Calculated properties

Ag2BiTeI3 (Pm) / r²SCAN with spin-orbit coupling / Rashba coupling strength αR at the bottom of the conduction band in r2SCAN 1.49 eV Å / fraction of the CBM spin texture along a single axis (r2SCAN) 94 % / overall weight of one spin axis in the CB-edge spin texture with the r2SCAN meta-GGA 94 % / valley splitting energy at the top of the valence band with the r2SCAN meta-GGA 0.000 meV
PbHfO3 (#161) / r²SCAN with spin-orbit coupling / Rashba coupling strength αR at the bottom of the conduction band in r2SCAN 0.34 eV Å / fraction of the CBM spin texture along a single axis (r2SCAN) 70 % / overall weight of one spin axis in the CB-edge spin texture with the r2SCAN meta-GGA 54 % / valley splitting energy at the top of the valence band with the r2SCAN meta-GGA 0.000 meV